First-principles data

Crystal	System	Theory	Remark	Transition state energy E_TS (referenced to the free gas and pristine glass) [eV]	E_act with respect to the molecule's most favorable state next to the bond [eV]
amorphous SiO2 (densified)	reaction Si-O + H2O → Si-OH + H-O of one molecule with one Si-O bond, single 1.62 Å bond picked for low TS energy, attacked Si 4-fold coordinated by O, leaving O 2-fold coordinated by Si, bond angle at that O 138°	r²SCAN on r²SCAN+rVV10 geometries	barely checked against measurements; the glass is a bond-switching model; probably about 0.2 eV too low, to judge by coupled cluster on molecules	0.48	0.76